{"formula": "bare Pt(111)", "case": "surface Pt atom (bonded to 9 Pt, and to W of the adsorbate; 0.1 Å above the adsorbate-free surface's top heavy atom; Pt-Pt 2.74 to 2.86 Å, Pt-adsorbate W 2.89 Å) beside the adsorbed product of the step W(CO)5* → W(CO)4* + CO* (earlier: W(CO)6 dissociates at its bond to CO), coverage 0.94 per nm²", "xc": "r2SCAN ΔSCF on r2SCAN+rVV10 geometries", "remark": "its lab check passed, but had no case like this; the program warned about the relaxation's electronic state; the product may have lower forms", "Pt 4f7/2 BE (vs. E_F, one-point calibration to experiment) [eV]": 70.88, "Pt 4f7/2 BE shift from the substrate signal [eV]": -0.18, "initial-state component of the Pt 4f7/2 binding energy shift with respect to the substrate line [eV]": -0.35, "relaxation contribution to the Pt 4f7/2 chemical shift with respect to the substrate peak [eV]": 0.17}